Calculated properties

crystal; space group; method; dE_g/dP [meV/GPa]; calculated dE_g/d ln V [eV]; calculated direct-gap volume deformation potential a_V [eV]; modulus of hydrostatic compression [GPa]
TeS2O8; C2/m; r²SCAN+rVV10; -56.9; 0.95; 0.20; 16.8
potassium μ-oxo-bis(pentachlororuthenate(IV)) (K4Ru2OCl10); I4/mmm; r²SCAN+rVV10; -49.4; 1.03; 0.98; 20.8